Simulation summary

Formula & System & Theory & Remark & Charge state with the lowest formation energy at every Fermi level in the InP gap [e] \\
\hline
an In dangling bond (backed by two P and one O) with added OH near the interface of Al2O3 on In-terminated InP(001) & 0.4 Å into the InP from interface 1, the upper cation-terminated (001) face of InP against Al2O3 & HSE06 & one site in one model; shallow levels aren't counted; a lower structure may be missing; the passivant also bonds to other atoms & 0.00 \\
O-vacancy defect close to the HfO$_2$-on-InP(001) interface (InP termination: In) & 3.3 Å into the amorphous HfO2 from interface 1, the upper cation-terminated (001) face of InP against HfO2, at a site bonded to 4 Hf & r2SCAN & one site in one model; shallow levels aren't counted; a lower structure may be missing & 2 \\